Simulation summary

Q: What does r²SCAN give for cesium hexachloroantimonate (space group R-3, rhombohedral) (remark: doubtful)?
A: The harmonic average of the effective mass of holes over crystal directions is 4.114 m0.

Task: estimate the BEEF-vdW result for Mg₃CdO₄ (space group Cmmm, orthorhombic) (remark: doubtful).
Answer: harmonic average of the effective mass of holes over crystal directions 1.486 m0

Q: What does GGA-PBEsol give for CaCuTeF (space group P4/nmm, tetragonal)?
A: The harmonic average of the effective mass of holes over crystal directions is 0.454 m0, the VRH shear modulus G is 16.91 GPa, the polycrystalline Young's modulus (Hill) is 46.65 GPa, the stiffness matrix element C11 is 121.8 GPa and the stiffness matrix element C12 is 33.70 GPa.

Q: What does GGA-PBEsol give for rubidium dibromoiodide (space group R-3m, rhombohedral)?
A: The harmonic average of the effective mass of holes over crystal directions is 1.220 m0, the VRH shear modulus G is 4.23 GPa, the polycrystalline Young's modulus (Hill) is 11.18 GPa, the stiffness matrix element C11 is 17.78 GPa and the stiffness matrix element C12 is 9.95 GPa.

Q: What does LDA give for CsLaSe₂ (space group P-3m1, trigonal)?
A: The harmonic average of the effective mass of holes over crystal directions is 0.605 m0.

Q: What does r²SCAN give for Sr2Ca2Pb2P2BiSb (space group Cm)?
A: The harmonic average of the effective mass of holes over crystal directions is 0.580 m0.

Task: estimate the GGA-PBEsol result for KAlTe2 (space group C2).
Answer: harmonic average of the effective mass of holes over crystal directions 1.203 m0, VRH shear modulus G 2.76 GPa, polycrystalline Young's modulus (Hill) 7.67 GPa, Poisson's ratio ν_H in the Hill approximation 0.387 and longitudinal wave speed c_L in a polycrystal 2.155 km/s

Task: estimate the r²SCAN result for ZnB₂SiO₆ (space group R-3, rhombohedral) (remark: doubtful).
Answer: harmonic average of the effective mass of holes over crystal directions 2.791 m0

Task: estimate the LDA result for Cs₂SiCl₅Br (space group I4mm, tetragonal) (remark: doubtful).
Answer: harmonic average of the effective mass of holes over crystal directions 1.557 m0

Q: What does LDA give for RbNaAu₄P₂ (space group I-4, tetragonal)?
A: The harmonic average of the effective mass of holes over crystal directions is 0.185 m0.

Task: estimate the mBJ result for zinc silicon nitride (space group R-3m, rhombohedral) (+0.8% strain applied along the [0001] axis).
Answer: harmonic average of the effective mass of holes over crystal directions 0.736 m0

Q: What does r²SCAN+D3(BJ) give for H₂InI₃Br₂ (space group P1, triclinic) (remark: doubtful)?
A: The harmonic average of the effective mass of holes over crystal directions is 2.182 m0.

Task: estimate the r²SCAN result for LiCdP (space group P6₃mc, hexagonal).
Answer: harmonic average of the effective mass of holes over crystal directions 0.223 m0

Q: What does r²SCAN give for Sn₃SiO₈ (space group R-3, rhombohedral)?
A: The harmonic average of the effective mass of holes over crystal directions is 2.144 m0.

Task: estimate the r²SCAN+D3(BJ) result for Al6P2AsSb3 (space group P3m1).
Answer: harmonic average of the effective mass of holes over crystal directions 0.304 m0

Q: What does GGA-PBEsol give for Na5CuSb2 (space group R-3m)?
A: The harmonic average of the effective mass of holes over crystal directions is 0.422 m0, the VRH shear modulus G is 6.53 GPa, the polycrystalline Young's modulus (Hill) is 17.93 GPa, the stiffness matrix element C11 is 45.11 GPa and the stiffness matrix element C12 is 19.96 GPa.